Computed values

Na₂TlInBr₄ [No. 10], -3% uniaxial strain along [100]
functional: MACE-MPA-0 (machine-learned potential)
remark: without LO-TO splitting
top optical phonon: 145 cm⁻¹

ZrCuAl₂ [No. 63]
functional: GGA-PBEsol
lowest optical phonon at the zone centre (negative if imaginary): 109.3 cm⁻¹
electron-phonon coupling constant λ: 0.805
electrons' mean free path at 300 K: 2.384 nm

KAu₂P₂ [No. 139]
functional: GGA-PBEsol
computed band gap: 0.00 eV

NbRuGe [No. 187]
functional: PBEsol+SOC
density of states within about 0.2 eV of the Fermi level: 0.510 states/eV per atom
mean Fermi velocity: 5.539 10⁵ m/s

SrZn₂GaSi [No. 107]
functional: HSE06 hybrid DFT
remark: without LO-TO splitting
top optical phonon: 313 cm⁻¹

Cs2AuBr [P4/mmm]
functional: HSE06 hybrid DFT
lowest optical phonon at the zone centre (negative if imaginary): 33.73 cm⁻¹

K₂AlF₆ [No. 164]
functional: r2SCAN meta-GGA
bulk modulus: 37 GPa

YHBr2 [P63/mmc], -1.2% biaxial strain in the (0001) plane
functional: PET-MAD-S 1.6+D3(BJ) (machine-learned potential)
energy relative to the unstrained cell: 2.643 meV/atom
mean in-plane stress, positive in tension: -1.642 GPa

Ruddlesden-Popper Sr₂TiO₄
functional: r2SCAN meta-GGA
highest zone-centre vibration of the computed cell: 822.2 cm⁻¹

K₂InBr₅ [No. 5]
functional: r2SCAN+D4
energy of formation: -1.65 eV per atom

AgCu [No. 123]
functional: RPA@r2SCAN
energy of formation: 0.09 eV per atom

RbCuSe [No. 187]
functional: HSE06 hybrid DFT
density: 4.747 g/cm³
mean distance to the nearest neighbour: 2.808 Å
lattice constant a: 4.219 Å
lattice constant c: 5.173 Å
mean distance from the Rb site to its 12 nearest neighbours: 3.553 Å